With DFT-r2SCAN, we obtain for a (101) slab of TaCo5Al4 in P4/mmm (8.2 Å thick layer) an average nearest-neighbor distance of 2.450 Å, a height difference between the highest and lowest nuclei in the film of 7.691 Å and a minimum interatomic distance of 2.412 Å. With DFT-r2SCAN, we obtain for a (11-20) slab of ZnInF6 in R-3 (5.3 Å thick layer) an average nearest-neighbor distance of 1.909 Å, a height difference between the highest and lowest nuclei in the film of 6.044 Å and a minimum interatomic distance of 1.836 Å.